Simulation summary

Calculations on an O atom (bonded to 2 Ga and 1 Zn; 2.79 Å from the defect) at an O vacancy with one H 2.2 Å away (charge -1; as H on metal; the missing O was bonded to 2 Ga and 1 Zn; the metals nearest to the vacant site are Ga at 1.2 Å, Zn at 1.9 Å, Ga at 2.4 Å, Ga at 2.7 Å and Zn at 3.1 Å) in amorphous Ga-Zn oxide (Ga:Zn = 2:1) with LAK on r2SCAN geometries (remark: such values missed their lab check; a learned potential made the glass; metals trap two of the electrons) yield a quadrupole coupling C_Q of ¹⁷O of 5.61 MHz.

With LAK on r2SCAN geometries, we obtain for an O atom (bonded to 3 Ga; 2.55 Å from the defect) at an O vacancy (charge +2; the missing O was bonded to 3 Ga; nearest metals Ga at 2.2 Å, Ga at 2.6 Å, Ga at 2.9 Å, Ga at 3.1 Å and Ga at 3.1 Å) in amorphous In-Ga oxide (In:Ga = 1:5) (remark: such values missed their lab check; a learned potential made the glass) a quadrupole coupling C_Q of ¹⁷O of 6.27 MHz.

With HSE06 on r2SCAN geometries, we obtain for an O atom (bonded to 2 Ga and 1 Zn; 3.60 Å from the defect) at an O vacancy holding two H (charge +2; as one H on metal and a hydroxyl; the missing O was bonded to 3 Ga; nearest metals Ga at 1.6 Å, Ga at 2.6 Å, Ga at 3.0 Å, Ga at 3.3 Å and Ga at 3.3 Å) in gallium zinc oxide (amorphous, 5 Ga per 1 Zn) (remark: such values missed their lab check; a learned potential made the glass; the sign means little, as η is near 1) a quadrupole coupling C_Q of ¹⁷O of 4.55 MHz.

Calculations on an O atom (bonded to 3 In and 1 Zn; 2.64 Å from the defect) at interstitial H (charge -1; as H on metal; nearest metals Zn at 1.7 Å, In at 2.0 Å, Zn at 2.5 Å, Zn at 3.2 Å and In at 3.3 Å) in indium zinc oxide (amorphous, 5 In per 1 Zn) with r2SCAN (remark: such values missed their lab check; a learned potential made the glass; usually not the lowest form at this charge) yield a quadrupole coupling C_Q of ¹⁷O of -1.51 MHz and a field-gradient asymmetry η of 0.88.

Calculations on an O atom (bonded to 4 Zn at 1.92 to 2.00 Å) (the lower in coupling of 2 such) in gallium zinc oxide (amorphous, 1 Ga per 5 Zn) (defect-free, quenched sample 7) with LAK on r2SCAN geometries (remark: such values missed their lab check; a learned potential made the glass; the sign means little, as η is near 1) yield a quadrupole coupling C_Q of ¹⁷O of 2.03 MHz.

With HSE06 on r2SCAN geometries, we obtain for an O atom (bonded to 3 In; 3.15 Å from the defect) at an O vacancy holding one H (charge -1; as H on metal; the missing O was bonded to 3 In; nearest metals In at 1.7 Å, In at 1.9 Å, In at 2.2 Å, In at 3.3 Å and In at 3.7 Å) in indium zinc oxide (amorphous, 2 In per 1 Zn) (remark: such values missed their lab check; a learned potential made the glass; it may ionize in a larger cell; metals trap two of the electrons, and in HSE06 such forms are almost never as stable as charge +1) a quadrupole coupling C_Q of ¹⁷O of 4.59 MHz.

With r2SCAN, we obtain for an O atom (bonded to 3 In; 1.73 Å from the defect) at interstitial H (charge -1; as a hydroxyl; nearest metals In at 2.7 Å, In at 2.8 Å, In at 2.8 Å, In at 3.0 Å and In at 3.0 Å) in amorphous In-Ga-Zn oxide (In:Ga:Zn = 10:1:1) (remark: such values missed their lab check; a learned potential made the glass; metals trap two of the electrons, and in HSE06 such forms are almost never as stable as charge +1; includes a lasting rearrangement of the glass) a quadrupole coupling C_Q of ¹⁷O of 3.20 MHz and a field-gradient asymmetry η of 0.25.

Calculations on an O atom (bonded to 2 Ga and 1 Zn at 1.80 to 1.85 Å) in gallium zinc oxide (amorphous, 1 Ga per 2 Zn) (defect-free, quenched sample 7) with r2SCAN with semicore states (remark: such values missed their lab check; a learned potential made the glass) yield a quadrupole coupling C_Q of ¹⁷O of 5.06 MHz.

Calculations on an O atom (bonded to 3 Ga; 2.71 Å from the defect) at an O vacancy with one H 3.2 Å away (charge -1; as H on metal; the missing O was bonded to 1 In and 2 Ga; the metals nearest to the vacant site are In at 1.7 Å, Ga at 1.7 Å, Ga at 2.2 Å, Ga at 2.6 Å and Ga at 3.5 Å) in indium gallium oxide (amorphous, 1 In per 1 Ga) with HSE06 on r2SCAN geometries (remark: such values missed their lab check; a learned potential made the glass; metals trap two of the electrons, and in HSE06 such forms are almost never as stable as charge +1; includes a lasting rearrangement of the glass) yield a quadrupole coupling C_Q of ¹⁷O of 5.80 MHz.

With r2SCAN, we obtain for an O atom (bonded to 3 In; 3.39 Å from the defect) at interstitial H (charge -1; as H on metal; nearest metals Ga at 1.6 Å, In at 2.3 Å, In at 3.0 Å, Ga at 3.4 Å and In at 3.5 Å) in indium gallium oxide (amorphous, 3 In per 1 Ga) (remark: such values missed their lab check; a learned potential made the glass; usually not the lowest form at this charge; includes a lasting rearrangement of the glass) a quadrupole coupling C_Q of ¹⁷O of 3.71 MHz and a field-gradient asymmetry η of 0.48.

Calculations on an O atom (bonded to 2 In and 1 Ga at 1.84 to 2.18 Å) in amorphous indium gallium zinc oxide with an atomic ratio of In:Ga:Zn = 2:3:1 (defect-free, quenched sample 8) with r2SCAN with semicore states (remark: such values missed their lab check; a learned potential made the glass) yield a quadrupole coupling C_Q of ¹⁷O of 4.80 MHz.

With r2SCAN, we obtain for an O atom (bonded to 3 In and 1 Ga; 2.76 Å from the defect) at an O vacancy holding two H (charge +2; as one H on metal and a hydroxyl; the missing O was bonded to 1 In and 2 Ga; nearest metals Ga at 2.0 Å, Ga at 2.1 Å, In at 2.4 Å, In at 3.0 Å and Ga at 3.7 Å) in indium gallium oxide (amorphous, 2 In per 1 Ga) (remark: such values missed their lab check; a learned potential made the glass) a quadrupole coupling C_Q of ¹⁷O of -2.89 MHz and a field-gradient asymmetry η of 0.51.

With r2SCAN, we obtain for an O atom (bonded to 2 In and 2 Zn; 2.35 Å from the defect) at interstitial H (charge -1; as H on metal; nearest metals Zn at 1.9 Å, In at 1.9 Å, Zn at 2.1 Å, Zn at 2.2 Å and In at 3.4 Å) in amorphous indium gallium zinc oxide with an atomic ratio of In:Ga:Zn = 2:1:3 (remark: such values missed their lab check; a learned potential made the glass; usually not the lowest form at this charge; includes a lasting rearrangement of the glass) a quadrupole coupling C_Q of ¹⁷O of -4.20 MHz and a field-gradient asymmetry η of 0.10.

Calculations on an O atom (bonded to 1 In and 2 Zn; 3.16 Å from the defect) at an O vacancy holding one H (charge +1; as H on metal; the missing O was bonded to 2 In, 1 Ga and 1 Zn; nearest metals Ga at 1.9 Å, In at 2.3 Å, Zn at 2.5 Å, In at 2.7 Å and In at 3.9 Å) in amorphous In-Ga-Zn oxide (In:Ga:Zn = 4:1:1) with LAK on r2SCAN geometries (remark: such values missed their lab check; a learned potential made the glass) yield a quadrupole coupling C_Q of ¹⁷O of 4.29 MHz.

With HSE06 on r2SCAN geometries, we obtain for an O atom (bonded to 3 Ga; 3.07 Å from the defect) at an O vacancy holding one H (charge +1; as H on metal; the missing O was bonded to 3 Ga; nearest metals Ga at 1.9 Å, Ga at 1.9 Å, Ga at 2.2 Å, Ga at 3.2 Å and Ga at 3.4 Å) in amorphous Ga2O3 (remark: such values missed their lab check; a learned potential made the glass) a quadrupole coupling C_Q of ¹⁷O of 5.01 MHz.

With HSE06 on r2SCAN geometries, we obtain for an O atom (bonded to 3 In; 2.96 Å from the defect) at an O vacancy with one H 3.7 Å away (charge -1; as H on metal; the missing O was bonded to 1 In and 2 Zn; the metals nearest to the vacant site are In at 1.7 Å, Zn at 1.8 Å, Zn at 1.9 Å, Zn at 2.5 Å and Zn at 3.2 Å) in low-density non-crystalline InGaZnO4 (mass density 5.24 g/cm³) (remark: such values missed their lab check; a learned potential made the glass; metals trap two of the electrons, and in HSE06 such forms are almost never as stable as charge +1) a quadrupole coupling C_Q of ¹⁷O of 5.29 MHz.

Calculations on an O atom (bonded to 3 In and 1 Ga; 3.55 Å from the defect) at interstitial H (charge +1; as a hydroxyl; nearest metals Zn at 2.3 Å, In at 2.6 Å, In at 2.6 Å, In at 2.6 Å and In at 3.0 Å) in amorphous indium gallium zinc oxide with an atomic ratio of In:Ga:Zn = 3:1:1 with HSE06 on r2SCAN geometries (remark: such values missed their lab check; a learned potential made the glass; the structure isn't a minimum in HSE06; includes a lasting rearrangement of the glass; the sign means little, as η is near 1) yield a quadrupole coupling C_Q of ¹⁷O of -1.95 MHz.

Calculations on an O atom (bonded to 2 Ga and 2 Zn; 3.11 Å from the defect) at an O vacancy (charge 0; the missing O was bonded to 4 Zn; nearest metals Zn at 1.6 Å, Zn at 1.8 Å, Zn at 1.9 Å, Zn at 2.6 Å and Ga at 3.5 Å) in amorphous indium gallium zinc oxide with an atomic ratio of In:Ga:Zn = 1:3:6 with HSE06 on r2SCAN geometries (remark: such values missed their lab check; a learned potential made the glass) yield a quadrupole coupling C_Q of ¹⁷O of 3.64 MHz.

With r2SCAN, we obtain for an O atom (bonded to 4 In; 2.43 Å from the defect) at an O vacancy holding two H (charge 0; as two H on metals; the missing O was bonded to 4 In; nearest metals In at 2.0 Å, In at 2.2 Å, In at 2.3 Å, In at 2.4 Å and In at 3.3 Å) in amorphous In2O3 (remark: such values missed their lab check; a learned potential made the glass; the sign means little, as η is near 1) a quadrupole coupling C_Q of ¹⁷O of -1.12 MHz and a field-gradient asymmetry η of 0.92.

With LAK on r2SCAN geometries, we obtain for an O atom (bonded to 3 In and 1 Zn; 2.52 Å from the defect) at an O vacancy (charge +2; the missing O was bonded to 3 In; nearest metals In at 2.1 Å, In at 2.3 Å, In at 2.4 Å, In at 3.0 Å and In at 3.2 Å) in amorphous indium gallium zinc oxide with an atomic ratio of In:Ga:Zn = 5:1:6 (remark: such values missed their lab check; a learned potential made the glass) a quadrupole coupling C_Q of ¹⁷O of -2.50 MHz.

With HSE06 on r2SCAN geometries, we obtain for an O atom (bonded to 1 In and 3 Zn; 2.73 Å from the defect) at two interstitial H from a split H2 (charge 0; as one H on metal and a hydroxyl; the metals nearest to either H are Zn at 1.6 Å, Zn at 1.7 Å, Zn at 2.5 Å, Zn at 2.5 Å and In at 2.7 Å) in indium zinc oxide (amorphous, 1 In per 3 Zn) (remark: such values missed their lab check; a learned potential made the glass; includes a lasting rearrangement of the glass) a quadrupole coupling C_Q of ¹⁷O of -1.10 MHz.

Calculations on an O atom (bonded to 1 In, 1 Ga and 2 Zn at 1.92 to 2.19 Å) in amorphous indium gallium zinc oxide with an atomic ratio of In:Ga:Zn = 1:2:1 (defect-free, quenched sample 6) with LAK on r2SCAN geometries (remark: such values missed their lab check; a learned potential made the glass) yield a quadrupole coupling C_Q of ¹⁷O of -1.78 MHz.

Calculations on an O atom (neighbours Zn at 1.90 Å (which has 4 O), Zn at 1.96 Å (4 O), Zn at 1.98 Å (3 O), Zn at 2.01 Å (4 O); H at 2.27 Å; 2.27 Å from the defect) at interstitial H (charge -1; as H on metal; nearest metals Zn at 1.6 Å, Zn at 1.7 Å, Zn at 2.4 Å, Zn at 2.5 Å and In at 3.1 Å) in indium zinc oxide (amorphous, 1 In per 5 Zn) with LAK on r2SCAN geometries (remark: such values missed their lab check; a learned potential made the glass; usually not the lowest form at this charge) yield a quadrupole coupling C_Q of ¹⁷O of 1.46 MHz and a field-gradient asymmetry η of 0.66.

With LAK on r2SCAN geometries, we obtain for an O atom (bonded to 3 Ga; to 3 Ga and 1 Zn without the defect; 2.41 Å from the defect) at interstitial H (charge +1; as a hydroxyl; nearest metals Ga at 2.4 Å, Ga at 2.4 Å, Zn at 2.4 Å, Ga at 2.8 Å and Zn at 3.1 Å) in amorphous indium gallium zinc oxide with an atomic ratio of In:Ga:Zn = 1:4:1 (remark: such values missed their lab check; a learned potential made the glass) a quadrupole coupling C_Q of ¹⁷O of 3.81 MHz.

With LAK on r2SCAN geometries, we obtain for an O atom (bonded to 3 In and 2 Zn; 2.32 Å from the defect) at an O vacancy (charge 0; the missing O was bonded to 2 In, 1 Ga and 1 Zn; nearest metals In at 1.7 Å, Ga at 1.8 Å, Zn at 2.2 Å, In at 2.4 Å and In at 3.4 Å) in amorphous indium gallium zinc oxide with an atomic ratio of In:Ga:Zn = 3:2:1 (remark: such values missed their lab check; a learned potential made the glass; the sign means little, as η is near 1) a quadrupole coupling C_Q of ¹⁷O of -1.56 MHz.

With r2SCAN with semicore states, we obtain for an O atom (bonded to 3 In and 1 Ga at 1.93 to 2.33 Å) in indium gallium oxide (amorphous, 1 In per 2 Ga) (defect-free, quenched sample 8) (remark: such values missed their lab check; a learned potential made the glass) a quadrupole coupling C_Q of ¹⁷O of 2.38 MHz.

With LAK on r2SCAN geometries, we obtain for an O atom (bonded to 2 In and 2 Zn; 2.73 Å from the defect) at an O vacancy holding two H (charge 0; as two H on metals; the missing O was bonded to 2 In and 2 Zn; nearest metals In at 2.1 Å, Zn at 2.2 Å, Zn at 2.4 Å, In at 2.8 Å and Zn at 3.0 Å) in indium zinc oxide (amorphous, 1 In per 2 Zn) (remark: such values missed their lab check; a learned potential made the glass; includes a lasting rearrangement of the glass) a quadrupole coupling C_Q of ¹⁷O of 1.99 MHz.

With r2SCAN, we obtain for an O atom (bonded to 1 In, 2 Ga and 1 Zn; 2.78 Å from the defect) at an O vacancy (charge +2; the missing O was bonded to 2 In and 1 Ga; nearest metals In at 2.0 Å, In at 2.3 Å, Ga at 2.5 Å, In at 3.1 Å and In at 3.4 Å) in amorphous indium gallium zinc oxide with an atomic ratio of In:Ga:Zn = 2:1:1 (remark: such values missed their lab check; a learned potential made the glass; includes a lasting rearrangement of the glass) a quadrupole coupling C_Q of ¹⁷O of 2.51 MHz and a field-gradient asymmetry η of 0.67.

Calculations on an O atom (bonded to 1 In and 3 Zn at 2.00 to 2.20 Å) in amorphous In-Zn oxide (In:Zn = 1:1) (defect-free, quenched sample 5) with LAK on r2SCAN geometries (remark: such values missed their lab check; a learned potential made the glass) yield a quadrupole coupling C_Q of ¹⁷O of -3.00 MHz.

With HSE06 on r2SCAN geometries, we obtain for an O atom (bonded to 1 In, 1 Ga and 1 Zn; 2.95 Å from the defect) at an O vacancy (charge 0; the missing O was bonded to 3 In and 1 Ga; nearest metals In at 1.5 Å, Ga at 1.8 Å, In at 2.3 Å, In at 2.4 Å and Zn at 3.0 Å) in amorphous In-Ga-Zn oxide (In:Ga:Zn = 3:1:2) (remark: such values missed their lab check; a learned potential made the glass; it may ionize in a larger cell) a quadrupole coupling C_Q of ¹⁷O of 6.05 MHz.